According to optB86b-vdW on r2SCAN geometries, Fe incorporated on the Ni sublattice (Fe_Ni) in Ni3Si [Pm-3m] (remark: not checked against measurements) has a solution energy (against bulk Fe and bulk Ni) of 0.58 eV.

According to DD-PBE0 on HSE06 geometries, the Y–vacancy complex (Y_Hf–V_O) in HfZrO4 [Pc] (polar orthorhombic phase, Hf and Zr in alternate (001) planes, charge 0, spin 1/2, on the O site with 2 Hf and 1 Zr at a mean 2.11 Å, about C1 symmetry, nucleus: Hf with 6 O at 2.02 to 2.22 Å, 3.6 Å from the atom with the most spin) (remark: the isotropic part lacks core polarization) has an isotropic ¹⁷⁷Hf hyperfine coupling a of 54.2 MHz and an axial ¹⁷⁷Hf hyperfine coupling b (A∥ = a + 2b) of 8.00 MHz.

At the DFT (PBEsol) level, magnesium substituted for tungsten at the (112)[1-10] symmetrical tilt grain boundary in C11b-structured WSi2 (one solute atom per 0.82 nm²) (remark: not checked against measurements) shows a segregation energy from a substitutional site in bulk WSi2 (negative if bound) (most stable site) of -1.20 eV.

At the HSE06 hybrid DFT level, Zr on Hf's site next to a vacancy of O in HfO2 [Pca21] (charge -1, spin 1/2, on the O site with 4 Hf at a mean 2.18 Å, about C1 symmetry, nucleus: O with 3 Hf at 2.11 to 2.22 Å and 1 Zr at 2.16 Å, 2.16 Å from the atom with the most spin) (remark: the electron may be partly the host's own) shows a principal ¹⁷O hyperfine value (smallest in size) of -0.60 MHz, a principal ¹⁷O hyperfine value (middle in size) of -0.73 MHz, a principal ¹⁷O hyperfine value (largest in size) of -8.57 MHz and a core-polarization part of the isotropic ¹⁷O hyperfine coupling of 0.83 MHz.

According to rev-vdW-DF2, AlH(CH3)2 adsorbed on Al/Ir-terminated IrAl(110) precovered with 15.6 Ir per nm² (1.02 nm² cell) (remark: a bond is so stretched that an adsorbate may be little more than its pieces; a pose with a barely broken bond is lower; an adsorbed state may be short-lived; it may split as it lands) has a net Bader charge on the adsorbate of 1.00 e, a work function change on adsorption of -0.68 eV and a highest harmonic wavenumber of the adsorbate of 3021 cm-1.

According to binary-encounter-Bethe (BEB) theory on G0W0 levels//ωB97X-D3(BJ), gaseous i-C4H10 (name: isobutane) (remark: this method missed its lab check) has a peak total electron-impact ionization cross section of 12.1 Å².

According to binary-encounter-Bethe (BEB) theory on G0W0 levels//ωB97X-D3(BJ), gaseous Mo(NtBu)(OH) (name: (tert-butylimido)(hydroxo)molybdenum) (remark: not checked against measurements) has a peak total electron-impact ionization cross section of 22.2 Å² and an electron energy at the peak of the ionization cross section of 74 eV.

According to HSE06 ΔSCF on r2SCAN geometries, Cd on Ge's site in rutile GeO2 [P42/mnm] (charge -2, atom: Ge with 6 O at 1.80 to 1.94 Å, 2.9 Å from the defect) (remark: such values missed their lab check) has a core-level Ge 2p binding-energy shift (relative to the perfect crystal) of -0.97 eV.

At the rev-vdW-DF2//r2SCAN+rVV10 level, the reaction 1/2 Cl2(g) → Cl(surface) on In0.5Ga0.5As(110) + 4.1 Cl/nm² (adsorbed on the bare surface) (1.46 nm² cell) (remark: r2SCAN+rVV10 missed its lab check on metals; a rebuilt layer, which a real surface needn't reach; the alloy is an ordered stand-in) shows a mean reaction energy (from zero up to this coverage) of -1.73 eV and a mean reaction energy (from 2.7 per nm² up to this coverage) of -1.52 eV.

According to r2SCAN+rVV10, Sr+Sn co-substituted GaN in the zinc blende structure (cation site fractions: Sr 16.7%, Sn 16.7%) (stress-free, one quasi-random Ga32Sr8Sn8N48 cell) (remark: not checked against measurements) has an energy relative to the wurtzite phase of 30.4 meV per formula unit.

At the HSE06-D3(BJ) on r2SCAN+rVV10 geometries level, a bilayer of ZrSSe (Se-Zr-S from the bottom) on GaSe sliding from AbbA BcA to AbbA CaB stacking (sites lettered from the bottom, anions in capitals, strained to a common lattice) (remark: not checked against measurements) shows a change in the electrostatic potential step (vacuum above minus below) of 82.4 mV and a switchable 2D polarization (half the magnitude of the change in the vertical dipole per area) of 0.365 pC/m.

According to harmonic transition-state theory on RPBE//rev-vdW-DF2, the reaction Rh(C2H4)2(Cp)* → Rh(C2H4)2* + (Cp)* on Rh(111) precovered with 5.1 O per nm² (1.57 nm² cell) (remark: any barrier to entering the layer is left out; only an estimate, as no saddle converged; may be too fast, as any rise to the separated fragments isn't counted) has a log10 of the reaction probability per collision from the gas (300 °C, if the layer doesn't block it) of -18.2.